DFT (r2SCAN) predicts that polar orthorhombic (Pca21) ZrO2 with Ba on 6.25% of the cation sites and compensating vacancies on 3.12% of the O sites ((111) film at -2% biaxial strain, one quasi-random Zr30Ba2O62 cell) (remark: not checked against measurements) has an a-axis lattice constant of 5.294 Å, a b-axis length of 5.039 Å and a c-axis lattice parameter of 5.131 Å.

r2SCAN+rVV10 gives anatase TiO2 co-doped with 1 Mg and 2 Ta on Ti sites per 16 formula units (lowest-energy config. found, stress = 0, SG P-4m2, ideal anatase axes, a ≤ b) (remark: not checked against measurements) an a-axis lattice constant of 3.793 Å, a cell length b of 3.793 Å, a c-axis lattice constant of 9.627 Å and a Vf.u. of 34.62 Å^3.

DFT (r2SCAN) predicts that ZB Al0.67Sc0.33N containing 2.08% calcium and 2.08% hafnium (cation basis) (fully relaxed Al30Sc16HfCaN48 supercell, one special quasi-random structure) (remark: not checked against measurements) has an a-axis lattice constant of 4.567 Å.

DFT (PBEsol) gives ZB AlN containing 16.7% zinc and 16.7% hafnium (cation basis) (fully relaxed Al32Zn8Hf8N48 supercell, one special quasi-random structure) (remark: not checked against measurements) an a-axis lattice constant of 4.498 Å.

DFT (PBEsol) predicts that rutile-phase TiO2 containing 2 Sc in place of Ti and 1 vacant O site per 8 formula units (lowest arrangement found, (110) film clamped to the lattice of RuO2, space group Imm2, the ideal rutile cell's axes a ≤ b) (remark: not checked against measurements; for one orientation of the dopants) has an a-axis lattice constant of 4.575 Å, a cell length b of 4.575 Å, a c-axis lattice constant of 3.096 Å, a Vf.u. of 32.21 Å^3 and a maximum deviation of the cell angles from 90° of 6.2 deg.

DFT-LDA gives perovskite SrTiO3 with 3 Sr replaced by Ba in a supercell of 4 formula units (lowest arrangement found, (111) film at +2% biaxial strain, space group Pm, pseudocubic axes a ≤ b ≤ c) (remark: not checked against measurements; for one orientation of the dopants) an a-axis lattice constant of 3.962 Å, a cell length b of 3.969 Å, a c-axis lattice constant of 3.969 Å, a Vf.u. of 62.38 Å^3, a mean octahedron–anion–octahedron bond angle of 172.3 deg and a maximum deviation of the cell angles from 90° of 1.1 deg.

DFT (PBEsol) gives a rutile-based superlattice of TiO2 and SiO2 layered parallel to the (100) plane (alternating blocks of 7 and 1 cation layers, unstressed cell, P2/m, crystallographic axes of ideal rutile) (remark: not checked against measurements) an a-axis lattice constant of 4.566 Å, a cell length b of 4.534 Å, a c-axis lattice constant of 2.907 Å, a Vf.u. of 30.08 Å^3 and a maximum deviation of the cell angles from 90° of 0.3 deg.

DFT-LDA predicts that La-doped layered hexagonal GaN (25% of cation sites, layers held flat) (fully relaxed Ga36La12N48 supercell, one special quasi-random structure) (remark: not checked against measurements) has an a-axis lattice constant of 3.503 Å and a c-axis lattice parameter of 4.961 Å.

hybrid DFT (HSE06) predicts that ZrO2 (polar orthorhombic, No. 29) doped with La and W on 6.25% and 3.12% of the cation sites respectively (fully relaxed Zr29La2WO64 supercell, one special quasi-random structure) (remark: not checked against measurements) has an a-axis lattice constant of 5.331 Å, a b-axis length of 5.101 Å and a c-axis lattice parameter of 5.124 Å.

DFT-LDA predicts that wurtzite Al0.75Sc0.25N with Ca on 8.33% of the cation sites and Ti on 8.33% of the cation sites (stress-free, one quasi-random Al28Sc12Ti4Ca4N48 cell) (remark: not checked against measurements) has an a-axis lattice constant of 3.287 Å and a c-axis lattice parameter of 4.927 Å.

r2SCAN+rVV10 predicts that Al0.83Sc0.17N in the NaCl (B1) structure containing 2.08% lanthanum on the metal sites (fully relaxed Al39Sc8LaN48 supercell, one special quasi-random structure) (remark: not checked against measurements) has an a-axis lattice constant of 4.168 Å.

DFT-LDA predicts that anatase-type TiO2 with Zr occupying 5 of the Ti sites in 8 formula units (one SQS realization, zero-stress geometry, s.g. P2, axes in the parent anatase setting with a ≤ b) (remark: not checked against measurements) has an a-axis lattice constant of 3.881 Å, a cell length b of 3.881 Å, a c-axis lattice constant of 10.225 Å, a Vf.u. of 38.49 Å^3 and a maximum deviation of the cell angles from 90° of 0.4 deg.

r2SCAN+rVV10 predicts that wurtzite ZnO with 4.17% of the anions replaced by Se (no external stress, supercell composition Zn48O46Se2) (remark: not checked against measurements) has an a-axis lattice constant of 3.254 Å and a c-axis lattice parameter of 5.245 Å.

r2SCAN+rVV10 predicts that o-ZrO2 (Pca2₁, polar) with 1.56% of O sites vacant and uncompensated (no external stress, supercell composition Zr32O63) (remark: not checked against measurements) has an a-axis lattice constant of 5.270 Å, a b-axis length of 5.061 Å and a c-axis lattice parameter of 5.074 Å.

DFT (r2SCAN) gives Y2Pt (Pnma) (lattice constants ordered as b < a < c) a cell parameter a of 7.149 Å, a b-axis length of 4.796 Å and a c-axis lattice parameter of 8.812 Å.

r2SCAN+rVV10 gives Sc-doped layered hexagonal GaN (8.33% of cation sites, layers held flat) (εxx = εyy = -1% referred to the wurtzite phase's (0001) plane, one SQS realization, Ga44Sc4N48) (remark: not checked against measurements) an a-axis lattice constant of 3.173 Å and a c-axis lattice parameter of 5.151 Å.

r2SCAN+rVV10 predicts that rutile-phase TiO2 containing 2 Sc in place of Ti and 1 vacant O site per 8 formula units ((110) film held at +2% biaxial epitaxial strain, most favorable configuration found, Imm2 (No. 44), ideal rutile coordinate system with a ≤ b) (remark: not checked against measurements; for one orientation of the dopants) has an a-axis lattice constant of 4.652 Å, a cell length b of 4.652 Å, a c-axis lattice constant of 3.118 Å, a Vf.u. of 33.72 Å^3 and a maximum deviation of the cell angles from 90° of 1.6 deg.

r2SCAN+rVV10 predicts that perovskite-type SrZrO3 (P21/c film in (111) orientation, strained -2% along both in-plane directions, a ≤ b ≤ c in the pseudocubic basis) (remark: not checked against measurements) has an a-axis lattice constant of 4.057 Å, a cell length b of 4.075 Å, a c-axis lattice constant of 4.075 Å, a Vf.u. of 67.31 Å^3, a mean octahedron–anion–octahedron bond angle of 154.7 deg and a maximum deviation of the cell angles from 90° of 1.6 deg.

hybrid DFT (HSE06) predicts that Pca2₁ HfO2 with 6.25% Cr on cation sites, compensated by vacancies on 1.56% of O sites (fully relaxed Hf30Cr2O63 supercell, one special quasi-random structure) (remark: not checked against measurements) has an a-axis lattice constant of 5.240 Å, a b-axis length of 5.026 Å and a c-axis lattice parameter of 5.048 Å.

DFT (PBEsol) predicts that wurtzite ZnO with lanthanum substituted on 4.17% of cation sites and a compensating cation-vacancy concentration of 2.08% of cation sites (fully relaxed Zn45La2O48 supercell, one special quasi-random structure) (remark: not checked against measurements) has an a-axis lattice constant of 3.241 Å and a c-axis lattice parameter of 5.253 Å.

DFT (r2SCAN) gives wurtzite GaN with Mg on 8.33% of the cation sites and Zr on 8.33% of the cation sites ((0001) film at +2% biaxial strain, one quasi-random Ga40Mg4Zr4N48 cell) (remark: not checked against measurements) an a-axis lattice constant of 3.304 Å and a c-axis lattice parameter of 5.137 Å.

DFT (r2SCAN) gives Lu2Zn17 (R-3m) a lattice parameter a (hexagonal setting) of 8.792 Å and a lattice parameter c (hexagonal setting) of 12.897 Å.

DFT-LDA predicts that polar orthorhombic (Pca21) HfO2 with Sc on 6.25% of the cation sites and compensating vacancies on 1.56% of the O sites (stress-free, one quasi-random Hf30Sc2O63 cell) (remark: not checked against measurements) has an a-axis lattice constant of 5.174 Å, a b-axis length of 4.977 Å and a c-axis lattice parameter of 5.009 Å.

r2SCAN+rVV10 predicts that the rock-salt phase of AlN containing 12.5 at.% Be (cation basis) with a compensating N-site vacancy fraction of 4.17% (fully relaxed Al42Be6N46 supercell, one special quasi-random structure) (remark: not checked against measurements) has an a-axis lattice constant of 4.024 Å.

DFT (PBEsol) gives wurtzite-type AlN substituted with zinc on 6.25% of the cation sites and compensating nitrogen vacancies on 2.08% of the nitrogen sites (fully relaxed Al45Zn3N47 supercell, one special quasi-random structure) (remark: not checked against measurements) an a-axis lattice constant of 3.130 Å and a c-axis lattice parameter of 5.003 Å.

DFT (PBEsol) predicts that Li and B co-doped wurtzite ZnO (8.33% and 8.33% of cation sites, respectively) (fully relaxed Zn40Li4B4O48 supercell, one special quasi-random structure) (remark: not checked against measurements) has an a-axis lattice constant of 3.197 Å and a c-axis lattice parameter of 5.107 Å.

DFT (r2SCAN) gives Ca and Si co-doped wurtzite AlN (16.7% and 16.7% of cation sites, respectively) ((0001) layer biaxially strained by +3%, one Al32Ca8Si8N48 quasirandom cell, no configurational averaging) (remark: not checked against measurements) an a-axis lattice constant of 3.281 Å and a c-axis lattice parameter of 4.980 Å.

DFT (r2SCAN) gives cubic rocksalt (B1) AlN with magnesium and tantalum substituting 8.33% and 4.17% of the cations, respectively (fully relaxed Al42Mg4Ta2N48 supercell, one special quasi-random structure) (remark: not checked against measurements) an a-axis lattice constant of 4.087 Å.

DFT (PBEsol) gives cubic rocksalt (B1) Al0.67Sc0.33N with calcium and silicon substituting 4.17% and 4.17% of the cations, respectively (fully relaxed Al28Sc16Si2Ca2N48 supercell, one special quasi-random structure) (remark: not checked against measurements) an a-axis lattice constant of 4.242 Å.

hybrid DFT (HSE06) predicts that wurtzite Al0.67Sc0.33N with titanium substituted on 12.5% of cation sites and a compensating cation-vacancy concentration of 4.17% of cation sites (fully relaxed Al24Sc16Ti6N48 supercell, one special quasi-random structure) (remark: not checked against measurements) has an a-axis lattice constant of 3.345 Å and a c-axis lattice parameter of 4.782 Å.

hybrid DFT (HSE06) gives polar orthorhombic (Pca21) HfO2 with 12.5% Ce on the cation sites, the dopants filling adjacent cation planes in turn, normal to the a axis (no external stress, supercell composition Hf28Ce4O64) (remark: not checked against measurements) an a-axis lattice constant of 5.288 Å, a b-axis length of 5.085 Å and a c-axis lattice parameter of 5.110 Å.

DFT (r2SCAN) gives wurtzite ZnO with 2.08% of the anions replaced by S (no external stress, supercell composition Zn48O47S) (remark: not checked against measurements) an a-axis lattice constant of 3.246 Å and a c-axis lattice parameter of 5.233 Å.